1. Ni<sub>2</sub>Co<sub>5</sub>Fe<sub>7</sub> (space group P4/mmm), Pt<sub>Fe</sub> defect (site 4 of 4), 14.3% Pt substitution: DFT-LDA density of states within about 0.4 eV of the Fermi level 1.098 states/eV per atom, spin polarisation near the Fermi level -61.40 %, net spin moment of the cell 26.38 μB, largest spin moment on one atom 2.701 μB
2. C15 Ir<sub>2</sub>Pu, La<sub>Pu</sub> defect, 1 of 8 replaced: DFT-LDA density of states within about 0.4 eV of the Fermi level 2.016 states/eV per atom, spin polarisation near the Fermi level 68.45 %, net spin moment of the cell 33.25 μB, largest spin moment on one atom 4.685 μB
3. Cu<sub>2</sub>Au (space group I4<sub>1</sub>/amd): HISS density of states within about 0.4 eV of the Fermi level 0.198 states/eV per atom
4. LaCu10In (space group Pmmm), neutral Cu vacancy (site 3 of 5), 24-atom cell: hybrid DFT (HSE06) density of states within about 0.4 eV of the Fermi level 0.323 states/eV per atom